When an H atom (neighbours Ga at 1.62 Å (which has 3 O), Ga at 2.13 Å (4 O); nearest O at 2.66 and 2.74 Å) at an O vacancy holding two H (charge 0; as two H on metals; the missing O was bonded to 3 Ga; nearest metals Ga at 1.8 Å, Ga at 2.1 Å, Ga at 2.2 Å, Ga at 3.1 Å and Zn at 3.4 Å) in amorphous Ga-Zn mixed oxide with a molar Ga-to-Zn ratio of 5:1 is calculated with HSE06 on r2SCAN geometries (remark: such values missed their lab check, which had only other elements; a learned potential made the glass), the electric quadrupole coupling constant C_Q of the ²H nucleus is 0.072 MHz and the EFG tensor asymmetry is 0.17.